Fe2Ni3Zn [P4/mmm] by DFT-r2SCAN => cell volume per atom 11.3 A^3/atom
Ce2Co12P7 [P-6] by DFT-r2SCAN => P 3p PDOS per atom integrated over occupied states 3.6, P 3p-band center vs. E_F (occupied states) -5.32 eV